{"formula": "BaCuGe3", "sg": "#107", "case": "(100)-oriented surface, d_slab = 4.5 Å", "xc": "HSE06", "WF [eV]": 3.67}